Simulation summary

Cu2 Mn1 Sn1 [Cmcm] by MACE-MPA-0 (machine-learned potential) → minimum optical phonon frequency ω_min at the Γ point (imaginary modes negative) 72.54 cm^-1
Ge2 Mo1 Si2 W1 [Cmmm] by PET-OMAD-S (machine-learned potential) → minimum optical phonon frequency ω_min at the Γ point (imaginary modes negative) 166.3 cm^-1
Fe2 Ni1 Ru1 [P4/mmm] by SevenNet-0 (machine-learned potential) → minimum optical phonon frequency ω_min at the Γ point (imaginary modes negative) 155.9 cm^-1
Mg1 O6 Zn5 [P31m] by DFT (PBEsol) → minimum optical phonon frequency ω_min at the Γ point (imaginary modes negative) 95.15 cm^-1
Ge1 Mo1 Si1 [I4mm] by PET-MAD-S 1.6 (machine-learned potential) → minimum optical phonon frequency ω_min at the Γ point (imaginary modes negative) 198.7 cm^-1
Al1 Cu2 In1 O4 [P-3m1] by SevenNet-0 (machine-learned potential) → minimum optical phonon frequency ω_min at the Γ point (imaginary modes negative) 41.46 cm^-1
Al3 Cu1 Ir1 [P3m1] by SevenNet-l3i5 (machine-learned potential) → minimum optical phonon frequency ω_min at the Γ point (imaginary modes negative) 125.1 cm^-1
magnesium germanium nitride [P3m1] by DFT (PBE) → minimum optical phonon frequency ω_min at the Γ point (imaginary modes negative) 158.1 cm^-1